DFT results

According to HSE12, Lu substituting for Sc (site 1 of 3) in Sc5RuAu4 (P4/mmm) (10% Lu) has a near-Fermi-level density of states (DOS, window half-width ≈ 0.4 eV) of 0.431 states/eV per atom.
At the r2SCAN level, neutral antisite vanadium on the Zn sublattice in V-Zn-Ga compound VZn₂Ga (P4/mmm) (32-atom cell, μi = μi(pure element)) shows a formation energy E_f of 0.43 eV.
According to mBJ, Se_Cl in rubidium lithium lutetium chloride (Rb₂LiLuCl₆) (Fm3̄m) (doped with 16.7% selenium) has a total magnetic moment per cell of 1 Bohr magnetons and a maximum site-projected spin moment of 0.646 Bohr magnetons.
According to vdW-DF-cx, S_Br (site 2 of 3) in K₂TeBr₆ (P2₁/c) (1 out of 24) (remark: doubtful: it includes the strain energy of another functional's geometry) has a substitutional energy of 2.38 eV.
At the r2SCAN level, the (1 1 0) surface plane of titanium molybdenum nitride (TiMoN) (I4₁md) (d_slab = 5.9 Å) shows a mean nearest-neighbor separation of 1.976 Å, an extent of the slab's atomic coordinates along the surface normal of 4.522 Å and a shortest interatomic distance of 1.866 Å.
At the LDA level, B₄PN₃ (Imm2) shows a hole conductivity effective mass (directional harmonic mean) of 0.710 m_e.
At the GAM level, Ga_Zn in Mg-Hf-Zn compound MgHfZn₂ (Fm3̄m) (1 out of 16) shows a near-Fermi-level density of states (DOS, window half-width ≈ 0.4 eV) of 0.410 states/eV per atom.
According to HSE12s, the Mg-Y-Ir compound MgYIr₄ (F4̄3m) has a near-Fermi-level density of states (DOS, window half-width ≈ 0.4 eV) of 0.616 states/eV per atom.
At the r2SCAN level, Hf substituting for Ta in TaCu2 (P6/mmm) (1 in 12) shows a lattice constant a of 4.245 Å, a lattice parameter c of 2.605 Å, a doped-site bond distance d_avg, averaged over the 14 nearest neighbours of 2.774 Å and a volume change per atom of 0.669 %.
At the HSE06 level, the (0 1 0) surface plane of lithium strontium arsenide (LiSrAs) (Pnma) (d_slab = 11.2 Å) shows a calculated band gap of 1.54 eV.
According to HSE06, the (0 1 0) surface plane of copper nickel tin antimonide (CuNi₃Sn₂Sb) (Cm) (d_slab = 8.0 Å) has a work function of 4.57 eV.
At the HSE06+D3 level, BiSc₂SbTe₆ (Pm) shows a calculated lowest direct band-gap energy E_dir of 1.203 eV.
According to BEEF-vdW, Si_Ge in manganese cobalt germanide (Mn₂CoGe) (F4̄3m) (1 out of 8) (remark: doubtful: it includes the strain energy of another functional's geometry) has a substitutional energy of -0.64 eV.
According to rVV10, Bi_Se (site 2 of 3) in Pt₂HfS₃Se₃ (P3m1) (1 out of 12) has a substitutional energy of 2.41 eV.
According to AM05, Zn_Mg (next to 3 Se and 1 Te) in Cd₄Mg₂Se₅Te (P3m1) (1 out of 8) (remark: doubtful: it includes the strain energy of another functional's geometry) has a substitutional energy of 1.19 eV.
At the PBEsol level, Ga_Sn in tin germanide (SnGe₄) (Imma) (1 out of 6) shows a near-Fermi-level density of states (DOS, window half-width ≈ 0.4 eV) of 0.128 states/eV per atom.